formula  method  d_reactant(Cu-Cl), leaving ligand [Å]  total Wiberg-Mayer bond order to the dissociating ligand  relaxed bond force constant k_relaxed for the bond that dissociates [N/m]  net Bader charge on the leaving group in the reactant [e]  bond snapping energy (electronic, unrelaxed fragments) [kJ mol⁻¹]
gas-phase reaction CuCl → Cu + Cl  PBE0-D3(BJ)  2.050  0.71  229  -0.56  360